Calculations on the Si-terminated PtSi(011) surface with one Si atom at 5.1 Å depth replaced by P (axes chosen so that b < a < c) with rev-vdW-DF2 (remark: this method missed its lab check on pure metals) yield a substitution energy E_sub with PH3 gas minus 3/2 H2 as the P reservoir and solid Si as the Si reservoir of 0.65 eV.
With BEEF-vdW on rescaled rev-vdW-DF2 geometries, we obtain for the NiSi(111) slab with one Ge atom substituted at the Si site 0.3 Å below its Ni/Si-terminated surface (axes chosen so that b < a < c) (remark: the same calculation in rev-vdW-DF2 missed its lab check on pure metals) a substitutional formation energy E_form (Ge supplied by solid germanium, Si removed to solid silicon) of -0.12 eV and a ΔE_seg (this site minus the equivalent site at 4.9 Å depth) of -0.60 eV.
Calculations on B in place of one Si atom 2.7 Å below the Si-terminated hexagonal MoSi2(10-11) surface with RPBE on rescaled rev-vdW-DF2 geometries (remark: the same calculation in rev-vdW-DF2 missed its lab check on pure metals) yield a substitution energy E_sub with BH3 gas minus 3/2 H2 as the B reservoir and solid Si as the Si reservoir of 0.63 eV and a ΔE_seg (this site minus the equivalent site at 4.5 Å depth) of 0.01 eV.
With RPBE on rescaled rev-vdW-DF2 geometries, we obtain for P in place of one Al atom 2.9 Å below the Al-terminated NiAl(100) surface (remark: the same calculation in rev-vdW-DF2 missed its lab check on pure metals; the clean slab may be magnetic) a substitution energy E_sub with PH3 gas minus 3/2 H2 as the P reservoir and solid Al as the Al reservoir of 1.45 eV.
With BEEF-vdW on rescaled rev-vdW-DF2 geometries, we obtain for As in place of one Ni atom in the top plane of the ferromagnetic Ni(111) surface (remark: the same calculation in rev-vdW-DF2 missed its lab check on pure metals) an energy to replace one nickel atom with arsenic, referred to gaseous AsH3 less 3/2 H2 and to ferromagnetic solid nickel of -2.19 eV and a ΔE_seg (this site minus the equivalent site at 4.0 Å depth) of -1.08 eV.
Calculations on Ag substituting for one Rh atom at a depth of 4.3 Å in Rh(111) with rev-vdW-DF2 (remark: this method missed its lab check on pure metals) yield a substitutional formation energy E_form (Ag supplied by solid silver, Rh removed to solid rhodium) of 1.19 eV.
Calculations on substitutional Cu at the Ni site 0.7 Å below the Si-terminated NiSi2(111) surface with BEEF-vdW on rescaled rev-vdW-DF2 geometries (remark: the same calculation in rev-vdW-DF2 missed its lab check on pure metals) yield an incorporation energy of Cu in place of Ni with respect to crystalline Cu and ferromagnetic crystalline Ni of 1.51 eV and a ΔE_seg (this site minus the equivalent site at 3.8 Å depth) of -0.36 eV.
Calculations on a substitutional Sn atom in the topmost atomic layer of the stepped Ru(10-15) surface with RPBE on rescaled rev-vdW-DF2 geometries (remark: the same calculation in rev-vdW-DF2 missed its lab check on pure metals) yield a substitution energy referenced to solid α-Sn and solid Ru of -2.08 eV and a ΔE_seg (this site minus the equivalent site at 3.9 Å depth) of -2.78 eV.
Calculations on Zr in place of one Mo atom 2.1 Å below the Mo(110) surface with r2SCAN+rVV10 on rescaled rev-vdW-DF2 geometries (remark: the same calculation in rev-vdW-DF2 missed its lab check on pure metals) yield a substitutional formation energy E_form (Zr supplied by solid zirconium, Mo removed to solid molybdenum) of -0.12 eV and a ΔE_seg (this site minus the equivalent site at 4.4 Å depth) of 0.09 eV.
With RPBE on r2SCAN geometries, we obtain for Ta-site Ru in amorphous TaC (avg. over sites) (remark: not checked against measurements; a learned potential made the glass) an E_sub (vs. bulk Ru and bulk Ta) of 1.57 eV.
With RPBE on rescaled rev-vdW-DF2 geometries, we obtain for Ru substituting for one W atom at a depth of 3.1 Å in W(100) (remark: the same calculation in rev-vdW-DF2 missed its lab check on pure metals) a substitutional formation energy E_form (Ru supplied by solid ruthenium, W removed to solid tungsten) of 0.75 eV and a ΔE_seg (this site minus the equivalent site at 4.6 Å depth) of 0.18 eV.
Calculations on the S_Co defect 4.3 Å beneath the Co/Si-terminated (100) surface of CoSi (S moves off-site on relaxation) with BEEF-vdW on rescaled rev-vdW-DF2 geometries (remark: the same calculation in rev-vdW-DF2 missed its lab check on pure metals; the clean slab may be magnetic) yield an energy of substituting sulfur from gaseous H2S less H2 for cobalt, with the removed atom going to ferromagnetic solid cobalt of 4.60 eV.
Calculations on the Si-terminated CoSi2(111) surface with one Si atom at 4.5 Å depth replaced by Sn with r2SCAN+rVV10 on rescaled rev-vdW-DF2 geometries (remark: the same calculation in rev-vdW-DF2 missed its lab check on pure metals; the thin clean slab is slightly more stable with its upper planes slid) yield a substitution energy referenced to solid α-Sn and solid Si of 1.86 eV and a ΔE_seg (this site minus the equivalent site at 6.1 Å depth) of 0.01 eV.
Calculations on Hf in place of one Cu atom 4.1 Å below the Cu(111) surface with r2SCAN+rVV10 on rescaled rev-vdW-DF2 geometries (remark: the same calculation in rev-vdW-DF2 missed its lab check on pure metals) yield a substitutional formation energy E_form (Hf supplied by solid hafnium, Cu removed to solid copper) of 0.45 eV.
With RPBE on rescaled rev-vdW-DF2 geometries, we obtain for the Al_Si defect 3.5 Å beneath the Ni-terminated (100) surface of δ-Ni2Si (axes chosen so that b < a < c) (remark: the same calculation in rev-vdW-DF2 missed its lab check on pure metals; the clean slab may be magnetic) a substitutional formation energy E_form (Al supplied by solid aluminum, Si removed to solid silicon) of 0.12 eV.
Calculations on Ta substituting for one Al atom in the first atomic layer of Al-terminated γ-TiAl(110) (Miller indices refer to the four-atom cell) with rev-vdW-DF2 (remark: this method missed its lab check on pure metals) yield a substitutional formation energy E_form (Ta supplied by solid tantalum, Al removed to solid aluminum) of 1.79 eV and a ΔE_seg (this site minus the equivalent site at 5.5 Å depth) of 0.75 eV.